DFT results

- NpCaBa₂O₆ (space group #14): r2SCAN E(VB) − E(VB−1) in the spin channel of the valence-band maximum 0.00 eV, depth of the opposite-spin valence-band top below the VBM 0.69 eV